Calculated properties

cubic MnGa4 (Im-3m), neutral C at an interstitial site, Ga-rich environment, 30 atoms per supercell
functional: PBEsol
defect formation enthalpy ΔHf: 2.74 eV

GaNb4Se8 (F-43m), neutral Ga interstitial, 26-atom cell, from the pure elements
functional: PET-OMAD-S (machine-learned potential)
defect formation enthalpy ΔHf: 1.22 eV

Bi2Sb4Te9, neutral vacant Te site (site 8 of 9) in a sheet, 30-atom simulation cell, with respect to the elemental phases
functional: SevenNet-0 (machine-learned potential)
defect formation enthalpy ΔHf: 0.74 eV

Cd2HgZnTe4 (P3m1), neutral Hg-on-Cd antisite (site 2 of 2), 32-atom cell, from the pure elements
functional: r2SCAN
defect formation enthalpy ΔHf: 0.77 eV

CrMoN2 (P63/mmc), neutral Cr vacancy, 32-atom cell, from the pure elements
functional: PBEsol
defect formation enthalpy ΔHf: 0.47 eV

GaAs (P3m1), neutral O interstitial, 36-atom cell, Ga-rich
functional: WC
remark: doubtful: it includes the strain energy of another functional's geometry
defect formation enthalpy ΔHf: -0.63 eV

orthorhombic SnO2 (Cmmm), neutral vacant O site (site 2 of 2), 24-atom supercell at -2.4% equibiaxial strain parallel to (110), O-rich growth conditions
functional: MACE-MPA-0+D3(BJ) (machine-learned potential)
defect formation enthalpy ΔHf: 4.75 eV

δ′-NbN, neutral N interstitial, N-rich environment, 36 atoms per supercell
functional: RPBE
remark: doubtful: it includes the strain energy of another functional's geometry
defect formation enthalpy ΔHf: 4.42 eV

rock-salt MgS (Fm-3m), neutral vacant S site, Mg-rich environment, 32 atoms per supercell
functional: WC
remark: doubtful: it includes the strain energy of another functional's geometry
defect formation enthalpy ΔHf: 1.30 eV

orthorhombic In2AlN3 (Cmc21), neutral vacant Al site, 24-atom simulation cell, with respect to the elemental phases
functional: MACE-MPA-0 (machine-learned potential)
defect formation enthalpy ΔHf: 8.19 eV

SrIr2 (Fd-3m), neutral Ir vacancy, 24-atom cell, Sr-rich
functional: LDA
remark: doubtful: it includes the strain energy of another functional's geometry
defect formation enthalpy ΔHf: 1.31 eV

In4SbP3 (P-43m), neutral P-on-Sb antisite, 32-atom cell, from the pure elements
functional: r2SCAN
remark: doubtful: it includes the strain energy of another functional's geometry
defect formation enthalpy ΔHf: -0.67 eV

rhombohedral TiSi4C5 (R3m), neutral vacant C site (site 5 of 5), 40-atom simulation cell, with respect to the elemental phases
functional: rev-vdW-DF2
remark: doubtful: it includes the strain energy of another functional's geometry
defect formation enthalpy ΔHf: 3.56 eV

MgZnO2 (R-3m), neutral O vacancy, 28-atom cell, from the pure elements
functional: PBEsol
defect formation enthalpy ΔHf: 5.18 eV

A15 Nb3Ge, neutral C at an interstitial site, Nb-rich environment, 32 atoms per supercell
functional: PBEsol
defect formation enthalpy ΔHf: 1.19 eV

wurtzite CuH, neutral H interstitial, Cu-rich environment, 48 atoms per supercell
functional: MACE-MPA-0 (machine-learned potential)
defect formation enthalpy ΔHf: 1.13 eV